We ran LDA on Zr4Zn6AlSn5 (Fmmm) (remark: doubtful: it includes the strain energy of another functional's geometry) and found that its formation energy is -0.3 eV atom⁻¹.

We ran r2SCAN+SOC on TiRhPtCu (P-1) and found that its cell volume per atom is 14 Å³/atom.

When the (001) surface of Nb4GeSe8 (F-43m) (5.2 Å film) is calculated with r2SCAN, the work function Φ is 4.9 eV.

We ran optB88-vdW on a Cd_Cu center in Cu3Sn (P6_3/mmc) (1 in every 18 substituted) and found that its DOS near EF (about ±0.4 eV) is 0.250 states/eV per atom.